{"formula": "amorphous SiO2 with 4.1 OH per nm²", "case": "reaction C2H2N3* + H2O → triazole + OH* at a full inhibitor layer of 1,2,4-triazole (bound by triazole + OH* → C2H2N3* + H2O; 3.4 per nm²), 1.45 nm² cell, gas at 10 Pa", "xc": "transition-state theory on r2SCAN+rVV10", "remark": "this method missed its lab check on layers' densities and losses; one patch of a glass that a learned potential made; the loss may only thin the layer; the slab has a lower form", "log₁₀ of the net reaction rate per surface site (s⁻¹) at 150 °C, side reactions ignored": 4.7, "log₁₀ of the net reaction rate per surface site (s⁻¹) at 250 °C, side reactions ignored": 4.2, "log₁₀ of the net reaction rate per surface site (s⁻¹) at 350 °C, side reactions ignored": 3.7, "log₁₀ of the net reaction rate per surface site (s⁻¹) at 450 °C, side reactions ignored": 3.3}
{"formula": "a-Si3N4 slab terminated by NH2 (4.3 nm⁻²) and NH (4.3 nm⁻²)", "case": "reaction N-H* + AlMe2(OiPr) → N-AlMe(OiPr)* + CH4 (AlMe2(OiPr) = isopropoxodimethylaluminium), 1.16 nm² supercell, gas pressure 10 Pa", "xc": "transition-state theory on optB88-vdW//r2SCAN+rVV10", "remark": "r2SCAN+rVV10 missed its lab check on sticking probabilities; its edge-sharing tetrahedra may be unusually reactive; one patch of a glass that a learned potential made; the slab has a lower form; with estimated vibrations", "log₁₀ of the net reaction rate per surface site (s⁻¹) at 150 °C, side reactions ignored": -2.1, "log₁₀ of the net reaction rate per surface site (s⁻¹) at 250 °C, side reactions ignored": 0.8, "log₁₀ of the net reaction rate per surface site (s⁻¹) at 350 °C, side reactions ignored": 1.9, "log₁₀ of the net reaction rate per surface site (s⁻¹) at 450 °C, side reactions ignored": 1.3}
{"formula": "bare (110) face of tungsten", "case": "reaction Hf(NMe2)4 → C8H23HfN4* + H* (by C-H scission; Hf(NMe2)4 = tetrakis(dimethylamido)hafnium) at a full inhibitor layer of CF3COOH (bound by CF3COOH → C2OF3* + O* + ½ H2; 3.4 per nm²), less one molecule per cell,, 1.48 nm² supercell, gas pressure 10 Pa", "xc": "transition-state theory on rev-vdW-DF2//r2SCAN+rVV10", "remark": "not checked against measurements; a product has no bond to the surface, and might desorb; assumes that the H is carried off; the adsorbed precursor is ionized, so this holds only at about one per cell; with estimated vibrations", "log₁₀ of the net reaction rate per surface site (s⁻¹) at 150 °C, side reactions ignored": 4.1, "log₁₀ of the net reaction rate per surface site (s⁻¹) at 250 °C, side reactions ignored": 3.9, "log₁₀ of the net reaction rate per surface site (s⁻¹) at 350 °C, side reactions ignored": 2.5}
{"formula": "bare (0001) face of ruthenium", "case": "reaction Ru(chd)(CO)3 → Ru(chd)(CO)2* + CO* (Ru(chd)(CO)3 = tricarbonyl(1,3-cyclohexadiene)ruthenium) at a full inhibitor layer of butanal (bound by butanal → C4H7O* + ½ H2; 3.8 per nm²), 1.57 nm² supercell, gas pressure 10 Pa", "xc": "transition-state theory on rev-vdW-DF2//r2SCAN+rVV10", "remark": "not checked against measurements; a product has no bond to the surface, and might desorb; an unconfirmed saddle; with estimated vibrations", "log₁₀ of the net reaction rate per surface site (s⁻¹) at 150 °C, side reactions ignored": -12.2, "log₁₀ of the net reaction rate per surface site (s⁻¹) at 250 °C, side reactions ignored": -10.6, "log₁₀ of the net reaction rate per surface site (s⁻¹) at 350 °C, side reactions ignored": -10.2}
{"formula": "amorphous Al2O3 surface with an OH density of 7.2 nm⁻²", "case": "reaction Ru(tmm)(CO)3 → Ru(tmm)(CO)2* + CO (Ru(tmm)(CO)3 = tricarbonyl(trimethylenemethane)ruthenium) at a full inhibitor layer of acetylacetone (enol) (bound by Hacac + OH* → C5H7O2* + H2O; 3.6 per nm²), 1.11 nm² supercell, gas pressure 10 Pa", "xc": "transition-state theory on HSE06-D3(BJ)//r2SCAN+rVV10", "remark": "not checked against measurements; a higher saddle may lie on the way; a surface atom is drawn up, over an unknown barrier; an unconfirmed saddle; one patch of a glass that a learned potential made; the slab has a lower form; with estimated vibrations", "log₁₀ of the net reaction rate per surface site (s⁻¹) at 150 °C, side reactions ignored": -29.1, "log₁₀ of the net reaction rate per surface site (s⁻¹) at 250 °C, side reactions ignored": -23.6, "log₁₀ of the net reaction rate per surface site (s⁻¹) at 350 °C, side reactions ignored": -19.9}
{"formula": "amorphous HfO2 surface with an OH density of 6.7 nm⁻²", "case": "reaction O-H* + HfCp2Cl2 → O-Hf(C5H5)2Cl* + HCl (HfCp2Cl2 = dichlorobis(cyclopentadienyl)hafnium) at a full inhibitor layer of acetylacetone (enol) (bound by Hacac + OH* → C5H7O2* + H2O; 3.3 per nm²), 1.19 nm² supercell, gas pressure 10 Pa", "xc": "transition-state theory on rev-vdW-DF2//r2SCAN+rVV10", "remark": "not checked against measurements; from a constrained structure, not a true saddle; one patch of a glass that a learned potential made; the final products' energy is unknown; with estimated vibrations", "log₁₀ of the net reaction rate per surface site (s⁻¹) at 150 °C, side reactions ignored": -36.8, "log₁₀ of the net reaction rate per surface site (s⁻¹) at 250 °C, side reactions ignored": -29.9, "log₁₀ of the net reaction rate per surface site (s⁻¹) at 350 °C, side reactions ignored": -25.1}